Simulation summary

r²SCAN run on NaAuCl4 [C2/c] finished: average Na-site bond length (10 nearest neighbors) = 3.262 Å